First-principles data

Calculations on tricarbonyl(trimethylenemethane)ruthenium adsorbed on a full inhibitor layer of p-toluidine (bound by toluidine → C7H8N* + ½ H2; 5.6 per nm²), less one molecule per cell, on clean TiN(100) (cell footprint 1.78 nm²) with transition-state theory on optB88-vdW//r2SCAN+rVV10 (remark: not checked against measurements; its electronic state is in doubt; with estimated vibrations) yield a log10 of the rate constant of molecular desorption in s⁻¹ (150 °C) of 11.5 and a log10 of the rate constant of molecular desorption in s⁻¹ (250 °C) of 12.6.
With transition-state theory on ωB97M-V//r2SCAN+rVV10, we obtain for bis(N,N'-diisopropylacetamidinato)cobalt adsorbed on a full inhibitor layer of (dimethylamino)trimethylsilane (bound by SiMe3(NMe2) + H* → SiC3H9* + C2H7N; 2.8 per nm²) on amorphous SiO2 with 4.1 OH per nm² (1.45 nm² cell) (remark: not checked against measurements; one patch of a glass that a learned potential made; the slab has a lower form; with estimated vibrations) a log10 of the rate constant of molecular desorption in s⁻¹ (150 °C) of 9.9, a log10 of the rate constant of molecular desorption in s⁻¹ (250 °C) of 11.8 and a log10 of the rate constant of molecular desorption in s⁻¹ (350 °C) of 13.1.
With transition-state theory on optB88-vdW//r2SCAN+rVV10, we obtain for pentakis(dimethylamido)tantalum adsorbed on a full inhibitor layer of aniline (bound by aniline → C6H6N* + ½ H2; 5.4 per nm²) on clean Cu(111) (cell footprint 1.48 nm²) (remark: not checked against measurements; with estimated vibrations) a log10 of the rate constant of molecular desorption in s⁻¹ (150 °C) of 10.7 and a log10 of the rate constant of molecular desorption in s⁻¹ (250 °C) of 12.4.
With transition-state theory on optB88-vdW//r2SCAN+rVV10, we obtain for bis(ethylcyclopentadienyl)ruthenium adsorbed on a full inhibitor layer of octylphosphonic acid (bound by OctPO3H2 → PC8H18O3* + ½ H2; 5.7 per nm²), less one molecule per cell, on bare Ru(0001) (1.57 nm² cell) (remark: not checked against measurements; the reference layer relaxed to a lower form; with estimated vibrations) a log10 of the rate constant of molecular desorption in s⁻¹ (150 °C) of 8.4, a log10 of the rate constant of molecular desorption in s⁻¹ (250 °C) of 10.3 and a log10 of the rate constant of molecular desorption in s⁻¹ (350 °C) of 11.5.
Calculations on (cyclopentadienyl)tris(dimethylamido)zirconium adsorbed on a full inhibitor layer of butanethiol (bound by BuSH + OH* → C4H9S* + H2O; 3.3 per nm²) on amorphous HfO$_2$ surface bearing 6.7 OH groups per nm² (cell footprint 1.19 nm²) with transition-state theory on rev-vdW-DF2//r2SCAN+rVV10 (remark: not checked against measurements; one patch of a glass that a learned potential made; with estimated vibrations) yield a log10 of the rate constant of molecular desorption in s⁻¹ (150 °C) of 12.3.
With transition-state theory on rev-vdW-DF2//r2SCAN+rVV10, we obtain for H2 adsorbed on a full inhibitor layer of diethyl sulfide (bound by Et2S → C2H5S* + C2H5*; 2.7 per nm²) on clean W(110) (cell footprint 1.48 nm²) (remark: r2SCAN+rVV10 missed its lab check on layers' densities and losses; the reference surface relaxed to a lower form) a log10 of the rate constant of molecular desorption in s⁻¹ (150 °C) of 11.3, a log10 of the rate constant of molecular desorption in s⁻¹ (250 °C) of 11.2, a log10 of the rate constant of molecular desorption in s⁻¹ (350 °C) of 11.1 and a log10 of the rate constant of molecular desorption in s⁻¹ (450 °C) of 11.1.
Calculations on H2 adsorbed on amorphous Al$_2$O$_3$ (7.2 OH per nm²) after chemisorption of cyclopentadienylcobalt dicarbonyl as O-Co(CO)$_2$* at O-H* sites with release of CpH (cell footprint 1.11 nm²) with transition-state theory on HSE06-D3(BJ)//r2SCAN+rVV10 (remark: not checked against measurements; one patch of a glass that a learned potential made; the slab has a lower form) yield a log10 of the rate constant of molecular desorption in s⁻¹ (450 °C) of 13.2.
With transition-state theory on optB88-vdW//r2SCAN+rVV10, we obtain for MoO2Cl2 adsorbed on a full inhibitor layer of acetic acid (bound by AcOH + OH* → C2H3O2* + H2O; 4.1 per nm²), less one molecule per cell, on amorphous MoO$_3$ with 4.1 OH/nm² (model of the native oxide on Mo) (cell footprint 1.46 nm²) (remark: not checked against measurements; a structure isn't fully relaxed; one patch of a glass that a learned potential made; the reference layer relaxed to a lower form; with estimated vibrations) a log10 of the rate constant of molecular desorption in s⁻¹ (250 °C) of 11.8.